When tetragonal Au2Pt (I4/mmm) is calculated with LDA, the DOS near E_F (about ±0.2 eV) is 0.460 states/eV per atom and the Fermi velocity averaged over the Fermi surface is 7.550 10⁵ m/s.
We ran GGA-PBEsol on Rh3Al4 (Cm) and found that its DOS near E_F (about ±0.2 eV) is 0.374 states/eV per atom.